DFT results

We ran HSE06 hybrid DFT on ZrIrCu (space group No. 63) and found that its calculated band gap is 0.00 eV. We ran PET-OMat-S (machine-learned potential) on Sr_Ba in BaAg2BiAs (space group No. 129) (1/8 substitution) and found that its substitution energy is 0.27 eV. When P_Se in Cu3NbSeTe3 (space group No. 160) (1/4 substitution) is calculated with r2SCAN meta-GGA, the substitution energy is 1.42 eV. When BaRuIrAs2 (space group I-4m2) is calculated with r2SCAN meta-GGA, the volume is 21.6 Å³/atom. We ran HSE06 hybrid DFT on TiZn3 (space group No. 194) and found that its calculated band gap is 0.00 eV. We ran HSE06 hybrid DFT on the (11-20) surface of potassium hexafluoroiridate(V) (space group No. 166) (3.8 Å thin film) and found that its mean distance to the nearest neighbour is 1.987 Å, its distance between the film's outermost nuclei is 2.560 Å and its shortest distance between two atoms is 1.869 Å. We ran HSE06 hybrid DFT on the (110) surface of In3Se2S2 (space group C2/m) (7.4 Å film) and found that its calculated band gap is 0.00 eV. We ran SevenNet-0 (machine-learned potential) on Mn4Ir2Rh4Pt2AlGa3 (space group No. 42) and found that its volume is 14.2 Å³/atom. We ran SOGGA11 on Zn_Al in LaRhAl4Si2 (space group No. 123) (1/16 substitution) and found that its density of states within about 0.4 eV of the Fermi level is 0.316 states/eV per atom. When Mn_Ni (site 2 of 5) in Ni12Sn3Sb (space group No. 123) (dopant: Mn, 8.33%) is calculated with LAK, the density of states within about 0.4 eV of the Fermi level is 0.589 states/eV per atom, the spin polarisation near the Fermi level is -25.63 %, the net spin moment of the cell is 8.032 μB and the largest spin moment on one atom is 3.638 μB. We ran PBEsol+DMFT on a neutral Pt-on-Sb antisite (next to 2 Ni, 1 Pt and 1 Sb) in PtNiSb4 (space group P2/m) (24-atom cell) and found that its largest lasting moment of a d shell in the paramagnet is 0.050 μB and its largest instantaneous moment of a d shell is 0.986 μB. When TiPt4Se5Te5 (space group No. 156) is calculated with r2SCAN meta-GGA, the density of states within about 0.4 eV of the Fermi level is 0.368 states/eV per atom, the spin polarisation near the Fermi level is 9.23 % and the largest spin moment on one atom is 0.149 μB.